Computed values

* rhombohedral lanthanum aluminate [#167], pair made of a nitrogen dopant on an oxygen site and a hydrogen interstitial defect, charge state 0, C1 symmetry: HSE06 at r2SCAN's lattice H...O separation between the hydrogen of the defect and the closest acceptor it points towards 2.015 Å, nitrogen–hydrogen bond distance in the defect center 1.005 Å
* alpha-quartz germanium dioxide [#152], pair made of a nitrogen dopant on an oxygen site and a hydrogen interstitial defect, charge state 0, C1 symmetry: HSE06 at r2SCAN's lattice H...O separation between the hydrogen of the defect and the closest acceptor it points towards 2.249 Å, nitrogen–hydrogen bond distance in the defect center 1.018 Å